DFT results

PrAlH6 in R-3m was studied in sX-LDA, where its total magnetic moment per atom equals 0.2 μB/atom.